crystal, symmetry, case, theory, remark, formation energy [eV per atom], expt.
HgZnSTe, "R3m, rhombohedral", -, DFT-PBEsol, doubtful: it includes the strain energy of another functional's geometry, -0.34, -
V₄NdSi₁₂, "Im-3, cubic", -, DFT-PBE, -, 0.36, -
cubic perovskite caesium lead fluoride, -, -, PBE+SOC, -, -2.66, -
InBSeF4, F-43m, -, DFT-PBE, -, -1.89, -
magnesium silicon nitride (MgSiN₂), "P3m1, trigonal", -, DFT (LDA), -, -1.17, -
SnCuAg₂, "P3m1, trigonal", -, WC, doubtful: it includes the strain energy of another functional's geometry, 0.18, -
MoSnSe₄, "P3m1, trigonal", -, vdW-DF-C09, -, -0.31, -
InGaAl2P4, P-4m2, -, DFT-r2SCAN, -, -0.58, -
ordered Ge₀.₅Sn₀.₅O₂, "Pmn2₁, orthorhombic", -, DFT-PBEsol, -, -1.74, -
MoWZr₂S₈, "Pm, monoclinic", -, PBE+D3(BJ), -, -1.12, -
LaBiAl2O6, P4/nbm, -, r2SCAN+rVV10, doubtful: it includes the strain energy of another functional's geometry, -3.07, -
Zr3CN2, C2/m, C2/m order with 44% unlike pairs, DFT (LDA), doubtful: it includes the strain energy of another functional's geometry, -1.79, -
rock-salt columbium carbide, -, -, DFT-PBEsol, -, -0.64, formation enthalpy = -138.9 kJ/mol (298 K)
ZnMgAs₂O₇, "C2, monoclinic", "C2-type order, 33% pairs of dissimilar atoms", PBEsol+D3, doubtful: it includes the strain energy of another functional's geometry, -1.64, -
Bi₂GaTl, "P4/mmm, tetragonal", -, PET-OMat-S (machine-learned potential), -, 0.07, -
InAuO₂, "P6₃/mmc, hexagonal", -, DFT-PBEsol, -, -1.04, -